* cubic BiErPt in No. 216: HSEsol net magnetization 1.00 μB/atom
* trigonal MoPt$_2$Se$_4$Te$_2$ in No. 164: LDA (VWN) net magnetization 0.00 μB/atom
* O in P42/mnm, at 4.5 GPa: HISS net magnetization 1.00 μB/atom
* tetragonal NiPd$_2$Ta in No. 123, -3.6% biaxial strain in (001), no Poisson relaxation: r²SCAN net magnetization 0.19 μB/atom
* cubic Ba$_2$MnO$_6$Ta in No. 225: PBEsol+U (remark: not the ground state) net magnetization 0.40 μB/atom
* Cu3Au-type MnNi$_3$, ε$_{biax}$ = -1.6% in the (001) plane: GGA-PBEsol net magnetization 1.12 μB/atom; vs experiment: unstrained MnNi3 (Cu3Au type (L1_2), Pm-3m): saturation moment per atom 1.02 μB
* orthorhombic Mo$_4$NbRu in No. 35: HSE06 net magnetization 0.22 μB/atom
* rhombohedral Cr$_2$FeMo in No. 166: WC net magnetization 0.00 μB/atom
* AlCl2CrO2 in Pmm2: r²SCAN+D3(BJ)+SOC net magnetization 0.50 μB/atom
* tetragonal Al$_5$CoTaTi in No. 123: r²SCAN+rVV10 (remark: not the ground state) net magnetization 0.43 μB/atom
* tetragonal Bi$_2$BrO$_4$Tm in No. 123, ε$_{biax}$ = +1.5% in the (001) plane: PBEsol+U net magnetization 0.25 μB/atom
* monoclinic Co$_2$FeGa$_3$In in No. 12: GGA-PBEsol (remark: doubtful) net magnetization 0.04 μB/atom